When a neutral tungsten vacancy (next to 6 Se) in MoS2Se2W in P3m1, no. 156 (36-atom cell, from the pure elements) is calculated with optB88-vdW (remark: doubtful: it includes the strain energy of another functional's geometry), the E_form is 4.36 eV. When Sb substituting for Ge in SnGeS4 in I41/a (1 in 10) is calculated with PBE+D3(BJ), the lattice constant a is 5.156 angstrom, the c-axis length is 21.71 angstrom, the mean dopant–neighbour distance over the 4 closest atoms is 2.513 angstrom and the lattice volume change on a per-atom basis is 1.034 %. We ran PBE+D4 on the (11-20) surface of In2CTe in R3m (6.0 Å film) (remark: doubtful: it includes the strain energy of another functional's geometry) and found that its surface energy per unit area is 0.75 J m⁻². When a two-dimensional crystal of S12Se3TeZr8 is calculated with HSE06, the theoretical energy band gap is 1.17 eV. When a neutral hydrogen interstitial in barium copper phosphide BaCuP in P63/mmc, no. 194 (24-atom cell, from the pure elements) is calculated with LDA, the E_form is -0.16 eV. We ran TPSS on a bromine substitutional on sulfur in platinum bismuth sulfide Pt3Bi2S2 in I213, no. 199 (1 in 8) and found that its DOS near EF (about ±0.4 eV) is 0.256 states/eV per atom. When the (11-20) surface of BeMgO2 in P3m1 (7.6 Å film) is calculated with GGA-PBE, the theoretical direct gap Eg,dir is 3.406 eV. When I substituting for Se (site 3 of 3) in a sheet of W2MoS3Se3 (16.7% I) is calculated with r²SCAN (remark: doubtful), the IP is 3.83 eV.